Simulation summary

Task: estimate the rev-vdW-DF2 result for CaPtP (11-20) (P63/mmc) (t_film = 8.0 Å).
Answer: work function 4.1 eV

Q: What does DFT (PBEsol) give for RuCoSi2 (0 0 1) (P21) (t_film = 9.2 Å)?
A: The work function is 4.6 eV.

Task: estimate the r2SCAN meta-GGA result for MnPt6Zn5 (0 1 0) (Cmmm) (t_film = 12.0 Å) (remark: not the ground state).
Answer: work function 4.7 eV

Q: What does DFT (PBEsol) give for Hf2TaNbGe2 (1 0 0) (Immm) (t_film = 5.7 Å)?
A: The work function is 4.1 eV.

Task: estimate the HSE06 hybrid DFT result for a (001)-oriented slab of Ta10Nb (~7 Å thick ({510} of the parent cubic lattice), outermost Ta replaced by V).
Answer: work function 3.8 eV

Task: estimate the HSE03 result for FePt5 (10-10) (P-62m) (t_film = 8.2 Å).
Answer: work function 5.1 eV

Q: What does HSE06 hybrid DFT give for WTi2VC4 (0 1 0) (C2/m) (t_film = 6.0 Å)?
A: The work function is 4.1 eV.

Task: estimate the r2SCAN meta-GGA result for the (110) surface of Mg3Y2 (P4/mmm) (10.5 Å film).
Answer: work function 3.6 eV